Calculated properties

formula  system  method  remark  piezoelectrically stiffened longitudinal sound velocity along the c axis [km s⁻¹]
magnesium- and silicon-codoped wurtzite GaN, with 12.5% and 12.5% of cation sites occupied, respectively  stress-free, one quasi-random Ga36Mg6Si6N48 cell  DFT-LDA  not checked against measurements  8.30